Q: What does DFT (PBEsol) give for V_Cu^× in 2H delafossite copper gallium oxide (32-atom cell)?
A: The avg. 1NN radial relaxation around the defect (+ outward, − inward) is 0.042 angstrom and the maximum host-atom displacement is 0.048 angstrom.

Q: What does DFT (PBEsol) give for V_Ni^× (site 1 of 3) in Ti4IrNi3Si4 (No. 6) (24-atom cell, from the pure elements)?
A: The formation energy is 2.59 eV.

Experiment gives K (Im-3m) a work function of 2.25 eV (mean of literature values).
Q: What does DFT (LDA) give for the (001) surface plane of bcc potassium metal (10.4 Å film)?
A: The electron work function is 1.14 eV.

Q: What does DFT (PBE) give for the (100) surface plane of NiAl5 (No. 65) (3.9 Å film)?
A: The calculated E_gap is 0.00 eV.